| Formula | Case | Functional | Remark | Reaction energy of the conversion [eV] |
|---|---|---|---|---|
| bare anatase TiO2(101) surface | reaction Ti* + NbCl5(g) → [1 Nb in Ti's place, with 1 Cl adsorbed]* + TiCl4(g) at a top Ti atom (originally bonded to 5 O), cell area 1.55 nm² | rev-vdW-DF2//r2SCAN+rVV10 | not checked against measurements | -0.81 |